| compound | symmetry | system | method | result |
|---|---|---|---|---|
| SnRh₈(001) | I4/mmm | d_slab = 5.8 Å | PBEsol+DMFT | largest persistent d-electron local moment in the paramagnet 0.215 μB; maximum equal-time d-shell moment 1.309 μB; m*/m_band 1.305 |
| NiZrSi(001) | I4/mmm | d_slab = 12.9 Å | PBEsol+DMFT | largest persistent d-electron local moment in the paramagnet 0.070 μB; maximum equal-time d-shell moment 1.010 μB; m*/m_band 1.143 |
| GeSb2Te4 | R3m | Mn substituting for Sb (site 2 of 2), 1 in 8 | PBEsol+DMFT | largest persistent d-electron local moment in the paramagnet 4.750 μB; maximum equal-time d-shell moment 4.778 μB |
| H8CdCuO4Cl4 | P-1 | neutral H vacancy (site 3 of 4), 36-atom cell | PBEsol+DMFT | largest persistent d-electron local moment in the paramagnet 0.886 μB; maximum equal-time d-shell moment 0.951 μB |
| Hf2VN3 | P-3m1 | (10-10) surface, 8.1 Å film | PBEsol+DMFT | largest persistent d-electron local moment in the paramagnet 1.023 μB; maximum equal-time d-shell moment 2.028 μB; m*/m_band 1.342 |
| CoTa₂Ti₂ | I4/mmm | neutral titanium-on-cobalt antisite, 25-atom supercell | PBEsol+DMFT | largest persistent d-electron local moment in the paramagnet 0.275 μB; maximum equal-time d-shell moment 1.677 μB |
| L12 Ru₃Nb | Pm-3m | silver on the niobium site, sublattice concentration 1/8 | PBEsol+DMFT | largest persistent d-electron local moment in the paramagnet 0.172 μB; maximum equal-time d-shell moment 1.706 μB |
| TiBaH₄(11-20) | R-3m | d_slab = 3.4 Å | PBEsol+DMFT | largest persistent d-electron local moment in the paramagnet 1.323 μB; maximum equal-time d-shell moment 1.939 μB; m*/m_band 2.692 |
| PtFeSc₂(110) | P4/mmm | d_slab = 9.0 Å | PBEsol+DMFT | largest persistent d-electron local moment in the paramagnet 1.824 μB; maximum equal-time d-shell moment 2.308 μB; m*/m_band 2.698 |
| Fe₅Hf | F-43m | nickel on the iron site (16-fold site), sublattice concentration 1/20 | PBEsol+DMFT | largest persistent d-electron local moment in the paramagnet 2.505 μB; maximum equal-time d-shell moment 2.752 μB |
| MnCl₂Br₂ | P-1 | - | PBEsol+DMFT | largest persistent d-electron local moment in the paramagnet 3.279 μB; maximum equal-time d-shell moment 3.486 μB |
| CaCo3V4O12 | Im-3 | - | PBEsol+DMFT | largest persistent d-electron local moment in the paramagnet 2.786 μB; maximum equal-time d-shell moment 2.840 μB |